Computed values

Ti3Se4Te2 (P-3m1) by rev-vdW-DF2 -> formation energy from the elements -1.02 eV per atom
PbAlS2F (P4/mmm) by DFT (PBEsol) -> formation energy from the elements -1.42 eV per atom